HfVW2 in Cmmm; HSEsol; DOS within ~0.2 eV of E$_{F}$ 0.759 states/eV per atom; average Fermi velocity 4.703 10⁵ m/s
Cu4ZnAl in C2/m, -1.5% biaxial strain in the (100) plane; BEEF-vdW; DOS within ~0.2 eV of E$_{F}$ 0.274 states/eV per atom; strain energy E$_{s}$ 3.544 meV/atom; direction-averaged in-plane stress σ$_{ip}$ (positive for tension) -2.567 GPa
Hg$_{2}$MgSSe$_{2}$ in No. 71; r2SCAN meta-GGA; DOS within ~0.2 eV of E$_{F}$ 0.261 states/eV per atom
Ta$_{3}$V$_{2}$ in No. 139; HLE17; DOS within ~0.2 eV of E$_{F}$ 1.797 states/eV per atom
GaGePt$_{6}$ in No. 121; vdW-DF3-opt2; DOS within ~0.2 eV of E$_{F}$ 0.556 states/eV per atom
SrAuCuSi2 in I-4m2, +1.6% uniaxial strain along [001]; HSE06 hybrid DFT; DOS within ~0.2 eV of E$_{F}$ 0.257 states/eV per atom; strain energy E$_{s}$ 2.080 meV/atom; stress along the uniaxial loading direction (positive for tension) 1.881 GPa
TiCuPt in P63/mmc, on the lattice of TiIrPt; r2SCAN+rVV10; DOS within ~0.2 eV of E$_{F}$ 0.750 states/eV per atom
ZnAu2Al in P4/mmm, on the lattice of MgAu2Al; SCAN+rVV10; DOS within ~0.2 eV of E$_{F}$ 0.239 states/eV per atom; average Fermi velocity 12.95 10⁵ m/s
Cu$_{3}$V$_{2}$ in No. 139; DFT (PBEsol); DOS within ~0.2 eV of E$_{F}$ 0.975 states/eV per atom; Hill-averaged shear modulus G$_{H}$ 51.86 GPa; isotropic Young's modulus in the Voigt–Reuss–Hill (VRH) scheme 142.1 GPa; stiffness matrix element C11 270.0 GPa; stiffness matrix element C12 91.92 GPa; stiffness matrix element C13 175.2 GPa
Y2Co2RhSn in C2/m, on the lattice of Y2Co2RhGe; vdW-DF-cx; DOS within ~0.2 eV of E$_{F}$ 0.829 states/eV per atom
Al$_{4}$Ca$_{3}$Cd$_{2}$ in No. 189; r2SCAN+rVV10 (remark: doubtful); DOS within ~0.2 eV of E$_{F}$ 0.391 states/eV per atom
Cd$_{5}$Cu in No. 123; HSE06 hybrid DFT (remark: doubtful: it relaxed to a cell whose proportions differ from the given one's by over 8%); DOS within ~0.2 eV of E$_{F}$ 0.286 states/eV per atom
YZn$_{4}$Zr in No. 216, at the lattice parameters of YZrAl$_{4}$; DFT-LDA; DOS within ~0.2 eV of E$_{F}$ 1.268 states/eV per atom
PdRh in No. 187, at the lattice parameters of PtPd; HSE06 hybrid DFT (remark: doubtful: the cells may be in different spin or electronic states, so their differences needn't come from the stated change); DOS within ~0.2 eV of E$_{F}$ 0.569 states/eV per atom
CaAg2In in Fm-3m; TM; DOS within ~0.2 eV of E$_{F}$ 0.431 states/eV per atom
Au$_{2}$Si$_{2}$Y in No. 139, shear strain of +4.5% between the [110] and [001] directions; r2SCAN+SOC; DOS within ~0.2 eV of E$_{F}$ 0.230 states/eV per atom; strain energy E$_{s}$ 7.694 meV/atom; τ 2.970 GPa
AlY$_{2}$Zn in No. 225; OFR2; DOS within ~0.2 eV of E$_{F}$ 0.592 states/eV per atom; average Fermi velocity 3.817 10⁵ m/s
Hg2Sn2As3Sb in C2; BEEF-vdW; DOS within ~0.2 eV of E$_{F}$ 0.069 states/eV per atom
TiMoAu in P4/nmm; DFT (PBEsol); DOS within ~0.2 eV of E$_{F}$ 0.520 states/eV per atom; direction-averaged Drude plasma frequency 4.294 eV; ω$_{p}$ (basal plane) 4.479 eV; Drude plasma energy ħω_p along the c axis 3.897 eV; product of resistivity and electron mean free path, averaged over directions 13.03 10⁻¹⁶ Ω m²; (ρλ)_ab 12.27 10⁻¹⁶ Ω m²
NiAs-type PtSn; r2SCAN meta-GGA; DOS within ~0.2 eV of E$_{F}$ 0.349 states/eV per atom; average Fermi velocity 10.19 10⁵ m/s; direction-averaged Drude plasma frequency 7.450 eV; ω$_{p}$ (basal plane) 8.113 eV; Drude plasma energy ħω_p along the c axis 5.906 eV; product of resistivity and electron mean free path, averaged over directions 10.21 10⁻¹⁶ Ω m²
ordered HfSi$_{0.75}$Ge$_{0.25}$ in No. 25; HSE06 hybrid DFT; DOS within ~0.2 eV of E$_{F}$ 0.257 states/eV per atom
CuMg$_{2}$Sc$_{3}$ in No. 123; r2SCAN+SOC; DOS within ~0.2 eV of E$_{F}$ 0.783 states/eV per atom
MgNi2Zn3 in P6/mmm, on the lattice of MgPd2Zn3; mBEEF; DOS within ~0.2 eV of E$_{F}$ 0.431 states/eV per atom; max. atomic spin moment m$_{s}$ 0.000 μ_B
PtIr2Cu3 in P-6m2, +2.25% biaxial strain in the (0001) plane; DFT (PBEsol); DOS within ~0.2 eV of E$_{F}$ 1.226 states/eV per atom; direction-averaged in-plane stress σ$_{ip}$ (positive for tension) 9.893 GPa
Ti5Pd3 in P4/mmm; r2SCAN meta-GGA; DOS within ~0.2 eV of E$_{F}$ 0.766 states/eV per atom
Ti in P6/mmm; rSCAN (remark: doubtful: the average over energy may be far from the value at the Fermi level itself, and can even change the other way); DOS within ~0.2 eV of E$_{F}$ 0.838 states/eV per atom
Mg3Ca in P63/mmc, on the lattice of Mg3Y; r2SCAN meta-GGA; DOS within ~0.2 eV of E$_{F}$ 0.564 states/eV per atom
AuNPtSr$_{2}$ in No. 123; HSE06 hybrid DFT; DOS within ~0.2 eV of E$_{F}$ 0.347 states/eV per atom
AgBa$_{2}$ in No. 140; HSE06 hybrid DFT; DOS within ~0.2 eV of E$_{F}$ 0.980 states/eV per atom; Hill-averaged shear modulus G$_{H}$ 6.59 GPa; isotropic Young's modulus in the Voigt–Reuss–Hill (VRH) scheme 17.04 GPa; stiffness matrix element C11 26.71 GPa; stiffness matrix element C12 8.95 GPa; stiffness matrix element C13 6.49 GPa
LaSi$_{2}$Y in No. 38, at the lattice parameters of CaLaSi$_{2}$; DFT (PBEsol); DOS within ~0.2 eV of E$_{F}$ 0.729 states/eV per atom; average Fermi velocity 3.035 10⁵ m/s; direction-averaged Drude plasma frequency 3.120 eV; product of resistivity and electron mean free path, averaged over directions 19.27 10⁻¹⁶ Ω m²
Hf3Se5Te in P3m1; BEEF-vdW; DOS within ~0.2 eV of E$_{F}$ 0.179 states/eV per atom
AsBi$_{3}$Ge$_{2}$Hg$_{2}$ in No. 5; DFT-LDA; DOS within ~0.2 eV of E$_{F}$ 0.135 states/eV per atom